{"compound": "Ca3AsP2", "space_group": "P-62m", "system": "Si_As, on 1 of 6 sublattice sites", "method": "PBEsol", "remark": "doubtful", "total spin magnetic moment of the cell [μB]": 0.489, "highest spin moment of any atom [μB]": 0.084}
{"compound": "Ti2FeCoSb2", "space_group": "I-42d", "system": "C_i (q = 0), 24-atom supercell, referenced to the pure elements", "method": "r2SCAN", "defect formation energy [eV]": 2.45}
{"compound": "Pt8Sn", "space_group": "I4/mmm", "method": "optPBE-vdW", "cell volume per atom [Å^3/atom]": 16.3}
{"compound": "ZrSe2", "space_group": "C2/m", "method": "PBEsol", "near-Fermi-level density of states (DOS, window half-width ≈ 0.4 eV) [states/eV per atom]": 0.257, "G_VRH [GPa]": 45.13, "polycrystalline Young's modulus (Hill) [GPa]": 115.4, "VRH Poisson's ratio": 0.279, "aggregate compressional wave velocity VP [km/s]": 4.699, "vt (polycrystal) [km/s]": 2.603}
{"compound": "(11-20)-oriented Cs2K2CdP2 surface", "space_group": "R-3m", "system": "14.4 Å thick film", "method": "SOGGA", "E_vac − E_CBM [eV]": 2.11}
{"compound": "(100)-oriented BaIrRhB2 surface", "space_group": "I-4m2", "system": "3.9 Å thick film", "method": "MS-B86bl", "work function φ [eV]": 4.20}
{"compound": "(100)-oriented ScZrBi surface", "space_group": "P4/nmm", "system": "10.6 Å thick film", "method": "r2SCAN", "near-Fermi-level density of states (DOS, window half-width ≈ 0.2 eV) [states/eV per atom]": 1.034}
{"compound": "(010)-oriented Rb2HOCl surface", "space_group": "P2_1/m", "system": "8.8 Å thick film", "method": "sX-LDA", "remark": "doubtful: it includes the strain energy of another functional's geometry", "γ_surf [J m⁻²]": 0.31}
{"compound": "HfMoSn2Se8", "space_group": "C2/m", "method": "HSE06", "calculated band gap [eV]": 0.00}
{"compound": "ZnHfO3", "space_group": "R-3", "method": "LDA", "remark": "doubtful", "hole effective mass (harmonic mean over directions) [m_0]": 1.592}
{"compound": "(101)-oriented Ir8Pt surface", "space_group": "I4/mmm", "system": "6.9 Å thick film", "method": "r2SCAN", "calculated band gap [eV]": 0.00}
{"compound": "(10-10)-oriented In5AlAs6 surface", "space_group": "P31m", "system": "19.1 Å thick film", "method": "r²SCAN+D3(BJ)", "ionization potential (IP) [eV]": 5.12}
{"compound": "AgCuGa2Se4", "space_group": "Amm2", "method": "HSE06", "cell volume per atom [Å^3/atom]": 23.6}
{"compound": "Zr4IrGa", "space_group": "I422", "system": "neutral Zr-on-Ir antisite, 24-atom cell, from the pure elements", "method": "HSE06", "remark": "doubtful: it includes the strain energy of another functional's geometry", "defect formation energy [eV]": 2.80}
{"compound": "HfZr3CN3", "space_group": "P4mm", "system": "W_Zr (next to 6 N), on 1 of 12 sublattice sites", "method": "PBEsol", "near-Fermi-level density of states (DOS, window half-width ≈ 0.4 eV) [states/eV per atom]": 0.303}
{"compound": "Ba3NiN2O", "space_group": "P4/mmm", "system": "Cl_O, on 1 of 4 sublattice sites", "method": "PBEsol+DMFT", "largest lasting magnetic moment of any d shell in the paramagnetic regime [μB]": 0.580, "maximum short-time (τ = 0) d-shell moment [μB]": 1.106}
{"compound": "LaYSc2O6", "space_group": "Pmn2_1", "system": "Sc_Y (q = 0), 40-atom supercell, referenced to the pure elements", "method": "r2SCAN", "defect formation energy [eV]": 0.85}
{"compound": "Ir3InAl2", "space_group": "P4/mmm", "system": "Si_In, on 1 of 4 sublattice sites", "method": "r2SCAN", "remark": "doubtful", "near-Fermi-level density of states (DOS, window half-width ≈ 0.4 eV) [states/eV per atom]": 0.219}
{"compound": "(010)-oriented Ag3AuS2 surface", "space_group": "Ibam", "system": "12.7 Å thick film", "method": "r²SCAN+D3(BJ)-ATM", "γ_surf [J m⁻²]": 0.42}
{"compound": "B3N2P", "space_group": "C222", "system": "V_P (q = 0), supercell size: 72 atoms", "method": "TASK", "total spin magnetic moment of the cell [μB]": 0.991, "highest spin moment of any atom [μB]": 0.185}
{"compound": "PtTeSe4", "space_group": "P-1", "system": "2D form, 2-layer slab", "method": "optB88-vdW", "E_vac − E_CBM [eV]": 4.85}
{"compound": "RhTeS2", "space_group": "R-3m", "method": "PBEsol", "remark": "without LO-TO splitting", "highest Γ-point phonon frequency [cm⁻¹]": 361}
{"compound": "Co3Ni4Al7", "space_group": "P4mm", "method": "EAM (force field)", "G_VRH [GPa]": 26.70, "polycrystalline Young's modulus (Hill) [GPa]": 74.31, "elastic modulus C11 [GPa]": 121.1, "elastic modulus C12 [GPa]": 111.4, "elastic modulus C13 [GPa]": 111.0, "elastic modulus C33 [GPa]": 119.6}
{"compound": "ordered PtS0.75Te1.25", "space_group": "P3m1", "system": "V_Pt (q = 0) (site 4 of 4), 36-atom supercell, referenced to the pure elements", "method": "rVV10", "defect formation energy [eV]": 2.73}
{"compound": "HfTiGe", "space_group": "I4/mmm", "system": "neutral B interstitial, 30-atom cell", "method": "r²SCAN+SOC", "near-Fermi-level density of states (DOS, window half-width ≈ 0.4 eV) [states/eV per atom]": 0.690}
{"compound": "(110)-oriented V3Cr5 surface", "space_group": "P4/mmm", "system": "10.1 Å thick film", "method": "LDA", "near-Fermi-level density of states (DOS, window half-width ≈ 0.2 eV) [states/eV per atom]": 0.932}
{"compound": "Sr2PtPd3", "space_group": "R-3m", "system": "Zn substituting for Pt, 1 in 4", "method": "PBEsol", "energy of substitution [eV]": 0.43}
{"compound": "(101)-oriented Ga2Te5 surface", "space_group": "I4/m", "system": "10.3 Å thick film", "method": "N12-SX", "ionization potential (IP) [eV]": 5.40}
{"compound": "YRuGa5", "space_group": "P4/mmm", "method": "PBEsol", "near-Fermi-level density of states (DOS, window half-width ≈ 0.4 eV) [states/eV per atom]": 0.335}
{"compound": "(110)-oriented MgSnBi2 surface", "space_group": "I-42d", "system": "9.5 Å thick film", "method": "HSE06", "ionization potential (IP) [eV]": 4.68}
{"compound": "Sc2TiRh5B2", "space_group": "P4/mbm", "system": "La_Sc, on 1 of 8 sublattice sites", "method": "r2SCAN", "energy of substitution [eV]": 1.99}
{"compound": "LiC6", "space_group": "P6/mmm", "method": "PBEsol", "cell volume per atom [Å^3/atom]": 8.4}